Relaxed structures from a DFT study of Cl on C's site at the C core of the Frank partial of vacancy type in SiC (P63mc)

They can include metastable forms and reference structures, such as a clean host or a free molecule. Learned potentials proposed many of the starting structures, and made any amorphous part.

The host after the guest has left (360 C and 360 Si atoms), relaxed in r2SCAN:
720
Lattice="15.9459 -19.0004 0.0069 16.0182 19.0004 0.1043 0 0 12.3107" pbc="T T T"
C 17.713 -11.629 0.033
C 15.936 -9.072 0.034
C 14.203 -6.493 0.038
C 5.37 4.896 0.034
Si 21.26 -10.874 0.058
C 21.252 -8.988 0.06
Si 19.473 -8.428 0.055
Si 24.798 -8.04 0.07
C 19.483 -6.542 0.071
Si 15.987 -5.93 0.06
Si 21.238 -5.862 0.076
C 16.04 -4.061 0.09
C 21.256 -3.997 0.093
Si 12.578 -3.351 0.072
Si 17.802 -3.437 0.102
C 17.884 -1.565 0.139
C 12.759 -1.531 0.142
Si 16.146 -0.938 0.142
Si 21.361 -0.913 0.147
C 8.995 2.879 0.126
C 14.29 3.406 0.146
C 19.488 3.421 0.148
Si 10.742 3.752 0.14
Si 21.243 3.989 0.143
Si 16.028 4.054 0.141
C 10.687 5.606 0.113
Si 7.109 5.756 0.08
C 21.271 5.85 0.106
C 16.006 5.928 0.118
Si 12.456 6.374 0.114
Si 17.766 6.57 0.112
C 7.122 7.662 0.074
C 12.466 8.252 0.096
C 17.766 8.463 0.091
Si 10.657 8.68 0.089
Si 15.989 9.078 0.091
C 10.662 10.562 0.07
Si 11.069 -0.884 0.16
C 11.152 0.911 0.197
C 16.132 0.927 0.173
Si 14.396 1.545 0.176
Si 19.537 1.551 0.211
C 21.274 0.916 0.297
Si 9.372 1.074 0.265
C 7.509 -0.475 1.232
C 8.051 -3.426 1.347
Si 8 -5.291 1.441
C 25.256 0.461 1.351
C 16.768 -16.746 1.505
C 13.227 -14.038 1.516
Si 15.025 -13.486 1.534
C 9.728 -11.104 1.519
Si 13.284 -10.825 1.542
C 7.947 -8.397 1.496
Si 11.518 -8.158 1.533
C 11.53 -6.278 1.541
C 6.175 -5.686 1.483
C 2.634 -2.888 1.468
Si 4.468 -2.274 1.456
Si 24.23 -1.104 1.542
C 4.436 -0.316 1.509
Si 0.767 0.33 1.462
Si 27.18 0.531 1.491
Si 2.646 2.893 1.52
C 18.606 -14.185 1.553
Si 20.39 -13.486 1.575
C 15.039 -11.568 1.555
C 20.393 -11.566 1.59
Si 18.601 -10.984 1.577
C 18.596 -9.087 1.589
C 13.268 -8.935 1.553
C 23.924 -8.744 1.608
Si 16.829 -8.453 1.58
Si 22.118 -8.3 1.604
C 16.847 -6.565 1.598
C 22.119 -6.433 1.613
Si 18.613 -5.934 1.612
Si 13.348 -5.84 1.578
Si 23.867 -5.709 1.605
C 18.652 -4.062 1.636
C 13.412 -3.992 1.617
C 23.846 -3.889 1.601
Si 15.194 -3.421 1.634
Si 20.401 -3.403 1.64
Si 9.855 -3.036 1.55
Si 25.499 -2.977 1.597
C 29.107 -2.934 1.577
C 30.878 -0.304 1.56
C 6.28 2.427 1.601
C 27.358 2.52 1.575
Si 29.179 3.027 1.594
Si 23.872 3.799 1.58
C 8.019 5.229 1.63
C 23.927 5.645 1.591
Si 25.749 6 1.607
Si 9.769 6.097 1.647
Si 20.41 6.507 1.642
C 9.793 7.981 1.63
Si 7.979 8.379 1.614
C 15.12 8.421 1.634
C 20.414 8.39 1.622
Si 23.991 8.716 1.607
Si 13.326 8.939 1.631
Si 18.653 9.077 1.626
C 13.318 10.839 1.612
C 18.641 10.977 1.61
Si 11.51 11.297 1.607
Si 22.202 11.405 1.603
Si 16.858 11.635 1.609
C 11.496 13.213 1.595
C 16.844 13.56 1.593
Si 13.217 14.087 1.588
Si 18.643 14.182 1.587
Si 14.967 16.756 1.57
C 15.297 -1.558 1.681
C 20.496 -1.543 1.68
C 10.031 -1.199 1.685
Si 13.572 -0.924 1.695
Si 18.737 -0.937 1.685
C 8.867 -0.058 1.721
C 13.579 0.919 1.729
C 18.697 0.927 1.74
Si 16.959 1.56 1.715
Si 8.019 3.324 1.653
C 11.672 3.313 1.692
C 16.892 3.437 1.684
C 22.087 3.359 1.687
Si 13.405 3.984 1.683
Si 18.637 4.055 1.683
C 13.366 5.836 1.657
C 18.636 5.931 1.655
Si 15.121 6.534 1.654
Si 11.839 1.496 1.758
Si 6.145 0.496 1.946
Si 22.165 1.515 1.875
Si 7.192 -2.623 2.783
Si 24.474 1.274 2.836
C 14.029 -16.691 3.027
Si 15.859 -16.093 3.047
Si 8.853 -7.869 3.037
C 8.846 -5.978 3.009
Si 5.317 -4.957 3.016
C 5.344 -2.994 2.983
C 1.652 -0.318 3.011
Si 3.457 0.321 3.026
C 15.905 -14.168 3.072
Si 17.702 -13.544 3.094
Si 12.377 -13.299 3.057
C 17.713 -11.626 3.112
C 12.381 -11.387 3.076
Si 15.938 -10.966 3.099
Si 21.258 -10.872 3.139
Si 10.636 -10.576 3.061
C 15.936 -9.072 3.112
C 21.251 -8.987 3.139
C 10.604 -8.688 3.066
Si 14.18 -8.368 3.099
Si 19.472 -8.427 3.133
Si 24.798 -8.04 3.148
C 14.202 -6.492 3.117
C 19.483 -6.541 3.149
C 24.801 -6.169 3.143
Si 15.986 -5.93 3.139
Si 10.671 -5.585 3.076
Si 26.521 -5.27 3.14
C 10.721 -3.72 3.108
Si 22.994 -3.315 3.138
C 26.493 -3.34 3.134
Si 28.155 -2.335 3.111
C 23.158 -1.419 3.112
C 28.051 -0.271 3.054
Si 29.947 0.356 3.096
C 3.548 2.267 3.068
Si 5.344 3.034 3.118
C 24.692 3.092 3.099
Si 26.538 3.323 3.122
C 5.347 4.948 3.129
C 26.596 5.245 3.144
Si 23.07 6.327 3.141
C 23.073 8.2 3.146
C 10.662 10.562 3.148
C 21.303 10.843 3.146
Si 14.173 11.55 3.147
Si 19.538 11.586 3.145
C 14.146 13.492 3.13
C 19.53 13.509 3.129
Si 15.926 14.188 3.128
C 15.894 16.116 3.113
Si 17.713 16.754 3.11
Si 21.238 -5.862 3.154
C 16.039 -4.06 3.17
C 21.257 -3.997 3.171
Si 17.801 -3.437 3.18
Si 12.559 -3.345 3.154
C 17.881 -1.564 3.219
C 12.697 -1.519 3.228
Si 16.142 -0.937 3.223
Si 21.362 -0.913 3.225
C 8.95 2.841 3.198
C 14.289 3.405 3.224
C 19.489 3.422 3.226
Si 10.71 3.729 3.217
Si 21.244 3.99 3.221
Si 16.027 4.054 3.219
C 10.675 5.594 3.19
Si 7.106 5.765 3.162
C 16.005 5.928 3.195
C 21.271 5.85 3.183
Si 12.448 6.367 3.191
Si 17.766 6.57 3.19
C 7.121 7.667 3.154
C 12.463 8.248 3.173
C 17.765 8.463 3.169
Si 10.656 8.68 3.167
Si 21.318 8.953 3.157
Si 15.988 9.077 3.169
C 15.973 10.981 3.15
Si 10.981 -0.889 3.251
C 10.986 0.899 3.291
C 16.127 0.929 3.254
Si 9.135 0.96 3.329
Si 14.389 1.545 3.259
Si 19.539 1.551 3.289
C 21.275 0.916 3.375
C 8 -3.327 4.43
Si 6.105 0.416 4.363
C 25.256 0.461 4.429
Si 7.977 -5.241 4.518
C 2.616 -2.898 4.542
Si 4.437 -2.283 4.532
C 16.757 -16.746 4.59
C 18.6 -14.181 4.638
C 13.226 -14.038 4.594
Si 15.024 -13.486 4.613
C 15.038 -11.568 4.633
C 9.727 -11.103 4.597
Si 13.283 -10.824 4.62
C 13.267 -8.933 4.631
C 7.944 -8.395 4.576
Si 11.516 -8.153 4.61
C 11.527 -6.272 4.619
C 6.168 -5.676 4.559
Si 9.822 -3.025 4.644
Si 24.231 -1.104 4.619
C 4.352 -0.335 4.552
C 30.866 -0.306 4.647
Si 0.745 0.329 4.557
Si 27.18 0.53 4.57
Si 2.633 2.898 4.608
Si 20.381 -13.474 4.674
C 20.39 -11.558 4.679
Si 18.598 -10.981 4.659
C 18.595 -9.086 4.667
C 23.924 -8.744 4.687
Si 16.828 -8.452 4.658
Si 22.118 -8.301 4.683
C 16.848 -6.565 4.676
C 22.12 -6.434 4.691
Si 18.613 -5.934 4.69
Si 13.346 -5.836 4.655
Si 23.867 -5.71 4.683
C 18.653 -4.062 4.713
C 13.406 -3.988 4.692
C 23.846 -3.89 4.678
Si 15.189 -3.419 4.711
Si 20.401 -3.403 4.717
Si 25.499 -2.977 4.675
C 29.104 -2.936 4.656
C 6.268 2.395 4.652
C 27.358 2.52 4.654
Si 29.179 3.026 4.674
Si 8.008 3.308 4.722
Si 23.873 3.799 4.658
C 8.016 5.221 4.707
C 23.928 5.645 4.669
C 13.362 5.833 4.733
C 18.636 5.931 4.732
Si 25.749 6 4.685
Si 9.766 6.093 4.723
Si 15.118 6.532 4.73
Si 20.41 6.508 4.72
C 9.793 7.979 4.708
Si 7.979 8.378 4.694
C 15.119 8.419 4.711
C 20.414 8.39 4.7
Si 23.991 8.717 4.686
Si 13.325 8.937 4.708
Si 18.652 9.077 4.704
C 13.317 10.838 4.689
C 18.64 10.977 4.688
Si 11.509 11.296 4.685
Si 22.202 11.411 4.681
Si 16.856 11.633 4.686
C 11.495 13.212 4.673
C 16.839 13.555 4.67
Si 13.215 14.086 4.666
Si 18.635 14.177 4.665
Si 14.962 16.754 4.651
C 15.279 -1.555 4.754
C 20.497 -1.543 4.757
C 9.942 -1.195 4.822
Si 13.548 -0.921 4.768
Si 18.738 -0.936 4.761
C 13.542 0.921 4.792
C 18.697 0.928 4.817
Si 11.786 1.488 4.821
Si 16.959 1.562 4.79
C 11.661 3.307 4.76
C 16.893 3.438 4.76
C 22.088 3.36 4.765
Si 13.396 3.98 4.756
Si 18.638 4.055 4.76
C 8.723 -0.084 5.004
Si 22.166 1.515 4.952
C 7.248 -0.549 5.526
Si 7.165 -2.492 5.913
Si 24.475 1.275 5.914
C 14.028 -16.691 6.109
Si 15.857 -16.093 6.131
Si 12.376 -13.298 6.135
Si 10.634 -10.573 6.139
C 10.6 -8.683 6.143
Si 8.848 -7.856 6.112
C 8.837 -5.956 6.08
Si 5.313 -4.943 6.091
C 5.339 -2.994 6.056
C 1.669 -0.319 6.095
C 28.05 -0.271 6.136
Si 3.493 0.318 6.094
C 3.551 2.256 6.144
C 15.903 -14.168 6.153
Si 17.7 -13.545 6.177
C 17.711 -11.627 6.193
C 12.38 -11.386 6.154
Si 15.937 -10.966 6.178
Si 21.259 -10.873 6.222
C 15.935 -9.072 6.19
C 21.252 -8.987 6.22
Si 14.18 -8.368 6.176
Si 19.473 -8.428 6.212
Si 24.798 -8.04 6.226
C 14.202 -6.492 6.192
C 19.484 -6.542 6.226
C 24.801 -6.169 6.221
Si 15.987 -5.93 6.215
Si 21.239 -5.863 6.232
Si 10.667 -5.58 6.153
Si 26.522 -5.27 6.218
C 16.039 -4.06 6.244
C 21.257 -3.997 6.248
C 10.714 -3.716 6.187
Si 12.555 -3.342 6.231
Si 22.994 -3.315 6.216
C 26.493 -3.34 6.212
Si 28.155 -2.335 6.19
C 23.159 -1.419 6.189
Si 29.944 0.356 6.181
Si 5.361 2.966 6.184
C 24.692 3.092 6.177
Si 26.537 3.323 6.2
C 5.357 4.911 6.206
C 26.596 5.245 6.222
Si 7.107 5.753 6.24
Si 23.069 6.327 6.218
C 7.122 7.659 6.232
C 23.072 8.2 6.223
C 17.765 8.463 6.246
Si 10.656 8.678 6.244
Si 21.318 8.955 6.234
Si 15.988 9.076 6.246
C 10.662 10.561 6.226
C 21.303 10.846 6.223
C 15.973 10.98 6.229
Si 14.173 11.55 6.225
Si 19.538 11.588 6.223
C 14.146 13.492 6.208
C 19.529 13.51 6.205
Si 15.926 14.187 6.206
C 15.895 16.116 6.192
Si 17.714 16.754 6.191
Si 17.801 -3.436 6.256
C 17.879 -1.564 6.292
C 12.691 -1.516 6.307
Si 10.974 -0.883 6.341
Si 16.139 -0.936 6.293
Si 21.363 -0.913 6.301
C 16.119 0.93 6.321
Si 14.377 1.546 6.323
C 8.965 2.854 6.274
C 14.286 3.406 6.296
C 19.49 3.422 6.303
Si 10.718 3.734 6.292
Si 21.245 3.99 6.299
Si 16.025 4.054 6.294
C 10.679 5.596 6.267
C 16.004 5.928 6.272
C 21.271 5.85 6.261
Si 12.45 6.369 6.268
Si 17.765 6.57 6.267
C 12.464 8.248 6.251
C 11.015 0.906 6.393
Si 19.541 1.552 6.365
C 21.277 0.916 6.452
Si 9.19 1.003 6.472
Si 6.319 0.254 7.423
C 8 -3.312 7.516
C 25.255 0.462 7.508
C 7.943 -8.393 7.65
C 6.168 -5.673 7.634
Si 7.974 -5.224 7.597
C 2.626 -2.898 7.621
Si 4.456 -2.3 7.601
C 4.47 -0.349 7.572
Si 0.768 0.327 7.637
Si 27.179 0.53 7.649
C 16.766 -16.748 7.67
C 18.605 -14.19 7.717
C 13.225 -14.037 7.672
Si 15.023 -13.485 7.692
Si 20.392 -13.499 7.748
C 15.037 -11.568 7.711
C 9.727 -11.102 7.674
Si 18.602 -10.987 7.738
Si 13.282 -10.824 7.697
C 18.598 -9.089 7.745
C 13.267 -8.934 7.708
Si 16.83 -8.454 7.735
Si 11.517 -8.154 7.686
C 11.528 -6.274 7.692
Si 13.347 -5.838 7.73
Si 9.825 -3.023 7.728
C 29.107 -2.935 7.734
Si 24.23 -1.104 7.697
C 30.878 -0.306 7.728
C 6.328 2.301 7.688
C 27.357 2.52 7.732
Si 2.646 2.888 7.685
Si 23.872 3.799 7.735
C 23.928 5.645 7.746
C 16.842 13.556 7.747
Si 13.217 14.086 7.745
Si 18.639 14.176 7.743
Si 14.967 16.755 7.731
C 20.394 -11.574 7.756
C 23.925 -8.746 7.765
Si 22.119 -8.3 7.761
C 16.849 -6.566 7.752
C 22.12 -6.433 7.769
Si 18.614 -5.934 7.766
Si 23.868 -5.709 7.761
C 18.653 -4.062 7.789
C 13.41 -3.99 7.764
C 23.846 -3.889 7.756
Si 15.192 -3.42 7.785
Si 20.402 -3.403 7.794
Si 25.499 -2.977 7.753
C 15.29 -1.556 7.827
C 20.497 -1.543 7.832
Si 13.563 -0.921 7.839
Si 18.739 -0.936 7.835
Si 29.178 3.027 7.753
Si 8.028 3.3 7.799
C 11.67 3.313 7.837
C 16.892 3.438 7.835
C 22.087 3.36 7.842
Si 13.403 3.985 7.832
Si 18.638 4.055 7.836
C 8.022 5.213 7.787
C 13.366 5.837 7.81
C 18.636 5.931 7.809
Si 25.748 6.001 7.762
Si 9.77 6.092 7.801
Si 15.12 6.534 7.808
Si 20.41 6.508 7.797
C 9.794 7.977 7.786
Si 7.979 8.376 7.771
C 15.12 8.421 7.789
C 20.414 8.391 7.777
Si 23.99 8.719 7.762
Si 13.326 8.938 7.786
Si 18.652 9.078 7.781
C 13.318 10.839 7.767
C 18.641 10.977 7.765
Si 11.51 11.296 7.762
Si 22.203 11.415 7.758
Si 16.857 11.634 7.764
C 11.496 13.212 7.751
C 9.963 -1.195 7.917
C 13.565 0.922 7.869
C 18.698 0.928 7.889
Si 11.82 1.497 7.904
Si 16.961 1.562 7.86
Si 22.165 1.515 8.031
C 8.762 -0.098 8.15
C 7.298 -0.583 8.759
Si 7.192 -2.526 9.031
Si 24.473 1.275 8.992
C 8.844 -5.967 9.15
C 5.353 -3.002 9.141
C 14.031 -16.69 9.186
Si 15.862 -16.094 9.207
C 15.904 -14.168 9.23
Si 12.375 -13.298 9.212
C 12.38 -11.386 9.232
Si 10.634 -10.575 9.216
C 10.602 -8.686 9.219
Si 8.85 -7.861 9.185
Si 10.673 -5.586 9.227
Si 5.318 -4.948 9.172
C 1.725 -0.321 9.164
C 28.053 -0.27 9.213
Si 3.584 0.31 9.159
C 3.583 2.241 9.217
Si 5.402 2.903 9.25
Si 17.702 -13.548 9.251
C 17.711 -11.63 9.269
Si 15.938 -10.967 9.255
Si 21.261 -10.876 9.295
C 15.937 -9.073 9.267
C 21.253 -8.989 9.296
Si 14.181 -8.369 9.252
Si 19.474 -8.429 9.289
Si 24.799 -8.04 9.303
C 14.204 -6.493 9.268
C 19.484 -6.542 9.304
C 24.801 -6.169 9.299
Si 15.988 -5.931 9.291
Si 21.238 -5.862 9.31
Si 26.522 -5.269 9.296
C 16.041 -4.061 9.319
C 21.256 -3.997 9.326
C 10.73 -3.726 9.259
Si 17.803 -3.437 9.332
Si 12.567 -3.347 9.305
Si 22.993 -3.315 9.294
C 26.494 -3.339 9.29
Si 28.157 -2.334 9.268
C 23.158 -1.419 9.267
Si 29.951 0.356 9.258
C 24.691 3.093 9.254
Si 26.536 3.324 9.278
C 5.377 4.873 9.275
C 26.595 5.245 9.299
C 10.683 5.598 9.345
Si 7.112 5.748 9.315
C 21.271 5.85 9.338
C 16.007 5.929 9.35
Si 23.069 6.327 9.295
Si 12.453 6.371 9.346
Si 17.767 6.571 9.345
C 7.123 7.656 9.308
C 12.465 8.25 9.329
C 23.072 8.2 9.299
C 17.766 8.464 9.324
Si 10.657 8.679 9.321
Si 21.319 8.955 9.311
Si 15.989 9.078 9.324
C 10.662 10.561 9.304
C 21.304 10.846 9.299
C 15.974 10.982 9.307
Si 14.174 11.552 9.302
Si 19.539 11.588 9.301
C 14.148 13.494 9.286
C 19.532 13.509 9.284
Si 15.93 14.19 9.285
C 15.905 16.12 9.27
Si 17.733 16.754 9.269
C 17.886 -1.565 9.367
C 12.725 -1.522 9.378
Si 11.022 -0.882 9.411
Si 16.149 -0.937 9.367
Si 21.361 -0.913 9.379
C 16.138 0.928 9.395
Si 14.405 1.548 9.394
Si 19.537 1.551 9.442
C 8.982 2.848 9.361
C 14.293 3.408 9.373
C 19.487 3.421 9.381
Si 10.731 3.738 9.371
Si 21.243 3.989 9.376
Si 16.03 4.056 9.371
C 11.058 0.91 9.47
C 21.274 0.916 9.529
Si 9.237 0.998 9.581
C 8.033 -3.366 10.592
Si 6.421 0.219 10.629
C 25.255 0.462 10.585
C 16.776 -16.748 10.741
C 13.226 -14.037 10.749
C 7.945 -8.398 10.725
C 6.174 -5.678 10.715
Si 7.99 -5.255 10.672
C 2.639 -2.896 10.703
Si 4.477 -2.305 10.688
C 4.535 -0.355 10.682
Si 0.793 0.328 10.705
Si 27.179 0.531 10.725
C 18.61 -14.192 10.787
Si 15.023 -13.485 10.768
Si 20.398 -13.506 10.812
C 15.038 -11.568 10.788
C 20.396 -11.577 10.824
C 9.727 -11.104 10.751
Si 18.603 -10.989 10.811
Si 13.283 -10.825 10.775
C 18.598 -9.09 10.822
C 13.269 -8.935 10.785
C 23.925 -8.745 10.841
Si 16.83 -8.454 10.812
Si 22.119 -8.3 10.837
Si 11.519 -8.158 10.763
C 16.848 -6.566 10.83
C 22.12 -6.433 10.846
C 11.533 -6.279 10.768
Si 18.613 -5.934 10.844
Si 13.35 -5.841 10.807
Si 23.867 -5.709 10.838
C 13.417 -3.994 10.841
C 23.846 -3.889 10.834
Si 9.854 -3.038 10.798
Si 25.499 -2.976 10.83
C 29.11 -2.933 10.811
Si 24.229 -1.103 10.775
C 30.892 -0.304 10.799
C 6.361 2.286 10.801
C 27.358 2.52 10.809
Si 2.658 2.885 10.755
Si 29.178 3.027 10.829
Si 23.871 3.799 10.813
C 23.927 5.645 10.824
Si 25.748 6 10.84
Si 7.979 8.377 10.847
Si 23.991 8.716 10.838
C 13.319 10.84 10.845
C 18.642 10.977 10.843
Si 11.51 11.297 10.84
Si 22.204 11.41 10.836
Si 16.858 11.635 10.842
C 11.497 13.213 10.828
C 16.845 13.559 10.826
Si 13.218 14.088 10.822
Si 18.644 14.178 10.822
Si 14.973 16.757 10.806
C 18.652 -4.062 10.868
Si 15.199 -3.422 10.862
Si 20.401 -3.403 10.872
C 15.308 -1.56 10.903
C 20.496 -1.543 10.911
Si 13.588 -0.923 10.913
Si 18.738 -0.937 10.915
C 13.608 0.92 10.937
Si 16.96 1.56 10.943
Si 8.041 3.312 10.88
C 11.684 3.321 10.915
C 16.891 3.437 10.915
C 22.086 3.359 10.92
Si 13.413 3.99 10.911
Si 18.637 4.055 10.915
C 8.024 5.22 10.864
C 13.37 5.84 10.889
C 18.636 5.931 10.887
Si 9.773 6.096 10.879
Si 15.123 6.536 10.886
Si 20.41 6.507 10.875
C 9.794 7.98 10.863
C 15.122 8.422 10.867
C 20.415 8.39 10.854
Si 13.327 8.94 10.864
Si 18.653 9.078 10.859
C 10.043 -1.211 10.97
C 18.697 0.927 10.971
Si 11.882 1.508 10.963
Si 22.163 1.514 11.108
C 8.864 -0.148 11.228
C 7.52 -0.703 11.935
Si 7.237 -2.607 12.107
Si 24.473 1.275 12.069
C 8.854 -5.988 12.227
C 5.372 -2.997 12.228
C 1.726 -0.316 12.239
Si 3.588 0.323 12.248
C 14.032 -16.69 12.26
Si 15.863 -16.093 12.278
C 15.905 -14.168 12.304
Si 17.704 -13.547 12.324
Si 12.376 -13.299 12.29
C 12.381 -11.388 12.309
Si 15.939 -10.967 12.332
Si 10.636 -10.578 12.294
C 10.606 -8.691 12.297
Si 14.18 -8.369 12.331
Si 8.856 -7.874 12.262
Si 10.679 -5.594 12.305
Si 5.322 -4.95 12.253
C 10.741 -3.736 12.336
Si 28.157 -2.334 12.343
C 23.157 -1.419 12.345
C 28.053 -0.27 12.287
Si 29.952 0.357 12.328
C 3.581 2.253 12.292
Si 5.39 2.935 12.333
C 24.691 3.092 12.332
C 15.906 16.121 12.347
Si 17.733 16.759 12.344
C 24.801 -6.169 12.376
Si 26.522 -5.269 12.373
Si 22.993 -3.315 12.371
C 26.494 -3.339 12.367
Si 26.537 3.323 12.355
C 26.595 5.245 12.377
Si 23.069 6.326 12.374
C 23.073 8.2 12.377
Si 21.319 8.953 12.389
C 21.304 10.842 12.377
C 15.974 10.982 12.384
Si 14.174 11.552 12.38
Si 19.54 11.588 12.379
C 14.149 13.495 12.364
C 19.535 13.51 12.364
Si 15.931 14.191 12.362
